Crystal; Symmetry; Method; E_form [eV/atom]
Pt2 Rh1 Ta1; P4/mmm, no. 123; GGA-PBEsol; -0.7
Mg1 Pb2 S5 Sn2; Imm2, no. 44; r²SCAN; -0.7
Cr1 K2 O2; P-3m1, no. 164; r²SCAN; -1.2
Cl2 K1; C2/m, no. 12; PET-OMAD-S (machine-learned potential); -1.4